[ωB97M-V//ωB97X-D3(BJ)] the gas-phase dissociation InF2Br⁺ → InF2⁺ + Br (remark: not checked against measurements): fragmentation energy at 0 K = 1.10 eV
[ωB97M-V//ωB97X-D3(BJ)] gas-phase dissociation SeCl(NMe2)⁺ → Se(NMe2) + Cl⁺ (remark: not checked against measurements): fragmentation energy at 0 K = 7.39 eV
[ωB97M-V//ωB97X-D3(BJ)] gas-phase dissociation ZnMeCl⁻ → ZnMe⁻ + Cl (remark: not checked against measurements): fragmentation energy at 0 K = 4.04 eV
[ωB97M-V//ωB97X-D3(BJ)] dissociation of ZrCl3⁻ into ZrCl2⁻ and Cl in the gas phase (remark: not checked against measurements; a ground state's spin is unsure): fragmentation energy at 0 K = 5.13 eV
[ωB97M-V//ωB97X-D3(BJ)] IrOI2⁺ + O dissociation channel of the isolated, rearranged IrO2I2⁺ ion (remark: not checked against measurements; a ground state's spin is unsure): fragmentation energy at 0 K = 3.58 eV
[ωB97M-V//ωB97X-D3(BJ)] loss of PF3 from gas-phase Ru(CO)3(PF3)⁺ to form Ru(CO)3⁺ (remark: not checked against measurements; far from the other functionals): fragmentation energy at 0 K = 1.59 eV
[ωB97M-V//ωB97X-D3(BJ)] dissociation of BaCl2⁻ into BaCl⁻ and Cl in the gas phase (remark: not checked against measurements): fragmentation energy at 0 K = 4.92 eV
[ωB97M-V//ωB97X-D3(BJ)] NbO(NH2)⁺ → O⁺ + Nb(NH2) in the gas phase (remark: not checked against measurements): fragmentation energy at 0 K = 14.16 eV
[ωB97M-V//ωB97X-D3(BJ)] gas-phase fragmentation of the RuF5⁻ anion to F⁻ and neutral RuF4 (remark: not checked against measurements; a ground state's spin is unsure): fragmentation energy at 0 K = 3.95 eV
[ωB97M-V//ωB97X-D3(BJ)] the gas-phase dissociation iPrCp⁻ → C5H4⁻ (SMILES [C]1C=CC=C1) + iPr, parent molecule: isopropylcyclopentadienyl radical (remark: not checked against measurements): fragmentation energy at 0 K = 4.36 eV
[ωB97M-V//ωB97X-D3(BJ)] gas-phase dissociation MoCpF⁺ → MoF + Cp⁺ (remark: not checked against measurements): fragmentation energy at 0 K = 5.64 eV
[ωB97M-V//ωB97X-D3(BJ)] loss of OH from gas-phase MoF4(OH)⁺ to form MoF4⁺ (remark: not checked against measurements; a structure keeps a stray imaginary mode): fragmentation energy at 0 K = 3.17 eV
[ωB97M-V//ωB97X-D3(BJ)] the gas-phase dissociation Ta(O)H(OiPr)2⁻ → TaH(OiPr)2 + O⁻ (remark: not checked against measurements; a ground state's spin is unsure; the ion is at best metastable; a dipole-bound anion wouldn't show in this basis): fragmentation energy at 0 K = 6.86 eV
[ωB97M-V//ωB97X-D3(BJ)] ZrH2Cl⁺ + H dissociation channel of the isolated, rearranged ZrH3Cl⁺ ion (remark: not checked against measurements): fragmentation energy at 0 K = 2.25 eV
[ωB97M-V//ωB97X-D3(BJ)] gas-phase dissociation WCl5(NCMe)⁺ → WCl4(NCMe)⁺ + Cl, NCMe: acetonitrile (remark: not checked against measurements; far from the other functionals): fragmentation energy at 0 K = 1.91 eV
[ωB97M-V//ωB97X-D3(BJ)] gas-phase dissociation ScH(OMe)2⁻ → ScH(OMe) + OCH3⁻ (remark: not checked against measurements): fragmentation energy at 0 K = 3.83 eV
[ωB97M-V//ωB97X-D3(BJ)] CH3CHF2⁺ → H⁺ + CH3CF2 in the gas phase, parent molecule: 1,1-difluoroethane (remark: not checked against measurements): fragmentation energy at 0 K = 6.19 eV
[ωB97M-V//ωB97X-D3(BJ)] gas-phase dissociation AlH2(OSiMe3)⁺ → AlH2⁺ + OSiMe3 (remark: not checked against measurements): fragmentation energy at 0 K = 3.66 eV
[ωB97M-V//ωB97X-D3(BJ)] dissociation of AsO2Br⁻ into AsOBr⁻ and O in the gas phase (remark: not checked against measurements): fragmentation energy at 0 K = 3.98 eV
[ωB97M-V//ωB97X-D3(BJ)] gas-phase dissociation Bi(OtBu)⁻ → Bi⁻ + OtBu (remark: not checked against measurements): fragmentation energy at 0 K = 2.48 eV
[ωB97M-V//ωB97X-D3(BJ)] formation of the CF3CFC(O)CF3⁻ product ion from gas-phase C5F10O⁻ by CF3 loss, parent molecule: perfluoro(3-methyl-2-butanone) (remark: not checked against measurements): fragmentation energy at 0 K = 1.73 eV
[ωB97M-V//ωB97X-D3(BJ)] the gas-phase dissociation ZrCp2Me2⁻ → ZrCp2Me⁻ + CH3 (remark: not checked against measurements; a ground state's spin is unsure): fragmentation energy at 0 K = 2.65 eV
[ωB97M-V//ωB97X-D3(BJ)] gas-phase dissociation PH(iPr)⁺ (rearranged) → PH⁺ + iPr (remark: not checked against measurements): fragmentation energy at 0 K = 5.00 eV
[ωB97M-V//ωB97X-D3(BJ)] gas-phase dissociation AcOEt⁻ (in loosely held pieces) → OEt + CH3CO⁻, parent molecule: ethyl acetate (remark: not checked against measurements; a structure keeps a stray imaginary mode; the ion is at best metastable): fragmentation energy at 0 K = 3.42 eV